First-principles data

Pb2SnS3 (space group P-3m1) by PBEsol (remark: doubtful) → C44 51.60 GPa, Poisson's ratio (Voigt–Reuss–Hill average) 0.266, longitudinal sound speed in the polycrystalline material 3.870 km s⁻¹, polycrystalline shear wave velocity 2.187 km s⁻¹, elastic-constant Debye temperature T_D 247.5 K
SeMoO6 (space group P4/mmm), on the lattice of WMoO6 by PBE → mean nearest-neighbor separation 1.909 Å, average nearest-neighbor distance at the 6-coordinate Se site 1.911 Å
FePtPd2 (space group Fm-3m) by r²SCAN → calculated E_g 0.00 eV
SrMn2O4 (space group C2/c) by PBE → enthalpy of formation -2.05 eV per atom